Simulation summary

(10-10)-oriented Hf2TlC MAX phase surface, t_film = 11.5 Å | r2SCAN | mean nearest-neighbor separation 2.444 Å | height difference between the highest and lowest nuclei in the film 10.74 Å | separation of the closest pair of atoms 2.164 Å
(001)-oriented BaTeSe2 surface [#15], t_film = 14.4 Å | PBEsol | mean nearest-neighbor separation 2.740 Å | height difference between the highest and lowest nuclei in the film 13.77 Å | separation of the closest pair of atoms 2.539 Å
Zr4CoAg [P4/mmm], (110) surface, 9.0 Å film | PBEsol | mean nearest-neighbor separation 2.702 Å | height difference between the highest and lowest nuclei in the film 6.807 Å | separation of the closest pair of atoms 2.472 Å
(100)-oriented stannite-type Cu2HgGeS4 surface, t_film = 8.2 Å | r2SCAN | mean nearest-neighbor separation 2.274 Å | height difference between the highest and lowest nuclei in the film 7.935 Å | separation of the closest pair of atoms 2.168 Å
SrCuInSe3 [P21/m], (001) surface, 17.0 Å film | HSE06 | mean nearest-neighbor separation 2.662 Å | height difference between the highest and lowest nuclei in the film 15.09 Å | separation of the closest pair of atoms 2.457 Å
Cd2Zn3Se5 [I-4m2], (100) surface, 6.1 Å film | HSE06 | mean nearest-neighbor separation 2.484 Å | height difference between the highest and lowest nuclei in the film 4.620 Å | separation of the closest pair of atoms 2.417 Å
(001)-oriented Ta2NbW3Mo6 surface [#71], t_film = 13.4 Å | r2SCAN | mean nearest-neighbor separation 2.703 Å | height difference between the highest and lowest nuclei in the film 11.19 Å | separation of the closest pair of atoms 2.637 Å
(100)-oriented TaVO5 surface [#85], t_film = 13.6 Å | PBEsol | mean nearest-neighbor separation 1.742 Å | height difference between the highest and lowest nuclei in the film 13.07 Å | separation of the closest pair of atoms 1.576 Å
MnP-type WP [Pnma], (110) surface, 5.6 Å film | r2SCAN | mean nearest-neighbor separation 2.374 Å | height difference between the highest and lowest nuclei in the film 5.481 Å | separation of the closest pair of atoms 2.304 Å
Pt2Pd [I4/mmm], (110) surface, 9.8 Å film | r2SCAN | mean nearest-neighbor separation 2.735 Å | height difference between the highest and lowest nuclei in the film 7.938 Å | separation of the closest pair of atoms 2.718 Å
(001)-oriented Mg5ZnGa6 surface [#71], t_film = 19.0 Å | r2SCAN | mean nearest-neighbor separation 2.873 Å | height difference between the highest and lowest nuclei in the film 17.24 Å | separation of the closest pair of atoms 2.781 Å
(001)-oriented Au8Sn surface [#139], t_film = 8.2 Å | r2SCAN | mean nearest-neighbor separation 2.881 Å | height difference between the highest and lowest nuclei in the film 6.734 Å | separation of the closest pair of atoms 2.842 Å
(11-20)-oriented PtAg3 surface [#166], t_film = 8.4 Å | r2SCAN | mean nearest-neighbor separation 2.751 Å | height difference between the highest and lowest nuclei in the film 7.127 Å | separation of the closest pair of atoms 2.590 Å
(11-20)-oriented BaPdZnAl surface [#160], t_film = 6.5 Å | r2SCAN | mean nearest-neighbor separation 2.694 Å | height difference between the highest and lowest nuclei in the film 5.621 Å | separation of the closest pair of atoms 2.421 Å
(010)-oriented Cd3Zn2SeTe4 surface [#44], t_film = 6.6 Å | HSE06 | mean nearest-neighbor separation 2.660 Å | height difference between the highest and lowest nuclei in the film 4.989 Å | separation of the closest pair of atoms 2.497 Å
Mo5S6Se4 [#8], 2D slab, 1-layer slab | r²SCAN+D3(BJ) | mean nearest-neighbor separation 2.430 Å | height difference Δz between the highest and lowest atoms 3.538 Å | lattice parameter a 3.225 Å | lattice parameter b 27.88 Å
(010)-oriented MgPd6Ag5 surface [#65], t_film = 12.0 Å | r2SCAN | mean nearest-neighbor separation 2.759 Å | height difference between the highest and lowest nuclei in the film 10.33 Å | separation of the closest pair of atoms 2.684 Å
(11-20)-oriented SrAu3 surface [#166], t_film = 7.0 Å | r2SCAN | mean nearest-neighbor separation 2.850 Å | height difference between the highest and lowest nuclei in the film 4.729 Å | separation of the closest pair of atoms 2.734 Å
Ag3ZnAl6 [P-3m1], (10-10) surface, 10.2 Å film | PBEsol | mean nearest-neighbor separation 2.670 Å | height difference between the highest and lowest nuclei in the film 8.927 Å | separation of the closest pair of atoms 2.645 Å
ZrRhCuIn, (110)-oriented film, about 9 Å thick, with silver in place of the outermost copper | PBEsol | mean nearest-neighbor separation 2.688 Å | height difference Δz between the highest and lowest atoms 7.186 Å | nearest-neighbour distance from a substitution site to the rest of the slab 2.778 Å
CoNi2 [Immm], (001) surface, 3.7 Å film | PBEsol | mean nearest-neighbor separation 2.325 Å | height difference between the highest and lowest nuclei in the film 2.282 Å | separation of the closest pair of atoms 2.282 Å
(001)-oriented Y2Pd2Cu3 surface [#12], t_film = 11.8 Å | r2SCAN | mean nearest-neighbor separation 2.611 Å | height difference between the highest and lowest nuclei in the film 10.81 Å | separation of the closest pair of atoms 2.411 Å
Sc3CP [Cmcm], (110) surface, 10.0 Å film | r2SCAN | mean nearest-neighbor separation 2.287 Å | height difference between the highest and lowest nuclei in the film 8.866 Å | separation of the closest pair of atoms 2.097 Å
TiMnS4 [#10], 2D slab, 1-layer slab | r²SCAN+rVV10 | mean nearest-neighbor separation 2.360 Å | height difference Δz between the highest and lowest atoms 2.793 Å | lattice parameter a 3.377 Å | lattice parameter b 5.802 Å
(11-20)-oriented YNiCuZn surface [#160], t_film = 8.3 Å | r2SCAN | mean nearest-neighbor separation 2.483 Å | height difference between the highest and lowest nuclei in the film 6.235 Å | separation of the closest pair of atoms 2.353 Å
(11-20)-oriented TiMoC surface [#160], t_film = 7.5 Å | r2SCAN | mean nearest-neighbor separation 2.042 Å | height difference between the highest and lowest nuclei in the film 6.153 Å | separation of the closest pair of atoms 2.017 Å
(110)-oriented SrGeF6 surface [#225], t_film = 14.9 Å | HSE06 | mean nearest-neighbor separation 1.868 Å | height difference between the highest and lowest nuclei in the film 14.35 Å | separation of the closest pair of atoms 1.734 Å
(101)-oriented NaAlPo2 surface [#140], t_film = 8.0 Å | PBEsol | mean nearest-neighbor separation 2.815 Å | height difference between the highest and lowest nuclei in the film 6.564 Å | separation of the closest pair of atoms 2.558 Å
(110)-oriented full-Heusler VRu2Ga surface, t_film = 8.4 Å | r2SCAN | mean nearest-neighbor separation 2.472 Å | height difference between the highest and lowest nuclei in the film 6.827 Å | separation of the closest pair of atoms 2.437 Å
(11-20)-oriented Ba2Rh2Zn surface [#166], t_film = 6.7 Å | r2SCAN | mean nearest-neighbor separation 2.577 Å | height difference between the highest and lowest nuclei in the film 5.456 Å | separation of the closest pair of atoms 2.497 Å
(100)-oriented MgCu2Zn4 surface [#139], t_film = 9.5 Å | r2SCAN | mean nearest-neighbor separation 2.521 Å | height difference between the highest and lowest nuclei in the film 8.678 Å | separation of the closest pair of atoms 2.420 Å
InGa3AsSb3 [R3m], (11-20) surface, 6.5 Å film | r2SCAN | mean nearest-neighbor separation 2.599 Å | height difference between the highest and lowest nuclei in the film 5.268 Å | separation of the closest pair of atoms 2.426 Å